Computed values

* rutile TiO2 (space group P42/mnm), Tc on Ti's site, charge +3: r2SCAN (remark: such values missed their lab check, which had only other elements) average change in titanium 2p binding energy from its perfect-crystal value for 2 atoms 3.1 Å from the defect center (initial-state approximation) 0.06 eV, initial-state Ti 2p BE shift vs. pristine bulk (one atom, 3.6 Å from defect center) -0.18 eV